r2SCAN predicts that tungsten mononitride [#186] ((0001)-plane biaxial strain: +1.6%) (remark: doubtful) has an energy relative to the unstrained cell of 9.656 meV/atom.

TM gives carbon ditelluride [#136] (at a pressure of 0.5 GPa) an electron effective mass of 0.57 electron masses.

PBEsol predicts that Hf3IrAu2Al3 [#189] (at a pressure of 8 GPa) has a density of states within about 0.2 eV of the Fermi level of 0.464 states/eV per atom.

PBEsol predicts that Ir3AgCu4 [#8] ((001)-plane biaxial strain: +0.5%) has a computed band gap of 0.0 eV.

PBEsol predicts that Ga2Al4AsSb5 [#156] has a lowest optical phonon at the zone centre (negative if imaginary) of 31.56 cm⁻¹.

r2SCAN+D3(BJ) gives Al6Te2Se3S [#156] ((0001)-plane biaxial strain: +1%) an electron effective mass of 0.43 electron masses.

HSE12s predicts that TiVCSi [#164] (-2.4% uniaxial strain parallel to [0001]) has a volume of 12 Å³ per atom.

r2SCAN+D3(BJ) predicts that OI2 [I41/amd] (at 0.5 GPa) has a lattice constant a of 8.417 Å and a density of 5.592 g/cm³.

OFR2 gives WMoSTe3 [P3m1] a computed band gap of 0.0 eV.

r2SCAN predicts that Ba3NaTa4Ir4 [#107] has a volume of 27 Å³ per atom.

Experiment gives Mn3Ga (P63/mmc) an ordered moment of 2.4 μB (D0_19, for Mn). HSE12s predicts that D019 Mn3Ga [P63/mmc] has a density of states within about 0.2 eV of the Fermi level of 0.267 states/eV per atom, a spin polarisation near the Fermi level of -14.25 % and a largest spin moment on one atom of 4.534 μB.

r2SCAN gives Pd4NiAgSn2 [#129] a reflectance at 589 nm of 53.74 %, a refractive index at 589 nm of 1.928, an extinction coefficient at 589 nm of 2.846, a refractive index at 193 nm of 1.618 and an extinction coefficient at 193 nm of 1.710.

PBEsol predicts that Gd2Li2In [P4/mbm] has a lowest optical phonon at the zone centre (negative if imaginary) of 54.78 cm⁻¹.

MACE-MPA-0 (machine-learned potential) gives PtPd2Ge4 [#166] a bulk modulus of 102 GPa.

r2SCAN predicts that Hf2ZrTiSi4 [#6] has a volume of 17 Å³ per atom.

AM05 gives body-centered cubic molybdenum (-2.25% biaxial strain parallel to (111), zero out-of-plane strain) a density of states within about 0.2 eV of the Fermi level of 0.596 states/eV per atom, a mean Fermi velocity of 8.409 10⁵ m/s, an energy relative to the unstrained cell of 32.78 meV/atom and a mean in-plane stress, positive in tension of -16.26 GPa.

MACE-MPA-0 (machine-learned potential) gives Ta4Ga3Al [#25] (+0.5% uniaxial strain parallel to [001]) a volume of 16 Å³ per atom.

AM05 gives Mn6Ge2P [P-62m] (spins ferromagnetic) a computed band gap of 0.0 eV.

HSE06 predicts that YSc4InN6 [#156] has a formation energy of -1.6 eV per atom.

r2SCAN predicts that Ga2AlPAs2 [#44] has a formation energy of -0.5 eV per atom.

PET-OMAD-S (machine-learned potential) gives Ni3O4 [Cmmm] (+1.5% biaxial strain in the (001) plane) a volume of 9 Å³ per atom.

PBEsol predicts that lithium niobite [#194] (-1.5% uniaxial strain parallel to [1-100]) has a hole mass (harmonic mean over directions) of 0.659 m_e, an energy relative to the unstrained cell of 2.963 meV/atom and a uniaxial stress, positive in tension of -6.394 GPa.

WC predicts that CrHfPt6 [#123] (remark: doubtful: it includes the strain energy of another functional's geometry) has a formation energy of -0.7 eV per atom.

r2SCAN gives Mn5Co6Ge [#71] a magnetic moment of 1.8 μB per atom.

SevenNet-l3i5 (machine-learned potential) gives SrAl2SnO6 [R32] a formation energy of -2.4 eV per atom.

PBEsol predicts that Cd4PbS5 [#160] has a computed band gap of 1.2 eV.

HSE06 gives Cs2TaOI5 [I4mm] a computed smallest direct gap of 2.084 eV and a hole mass (harmonic mean over directions) of 0.898 m_e.

PBEsol gives Fe2PtPdNi4 [#123] a shear modulus (Hill average) of 105.0 GPa, a Young's modulus (Hill average) of 272.5 GPa, an elastic constant C11 of 320.1 GPa, an elastic constant C12 of 175.9 GPa, an elastic constant C13 of 179.5 GPa and an elastic constant C33 of 309.0 GPa.

PBEsol predicts that Mn5Co6Si [Immm] (+3% biaxial strain in the (001) plane) has a lattice constant a of 4.071 Å, a lattice constant b of 5.771 Å, a lattice constant c of 11.63 Å, a density of 7.978 g/cm³, a mean distance to the nearest neighbour of 2.406 Å and a shortest distance from Si to its first shell of neighbours of 2.397 Å.

HSE06 gives InGaMgSe4 [#160] an electron effective mass of 0.14 electron masses.

r2SCAN predicts that Ba3GeSe4 [#123] has a formation energy of -1.7 eV per atom.

HSE06 gives Bi2TaVO8 [#13] a computed smallest direct gap of 3.836 eV.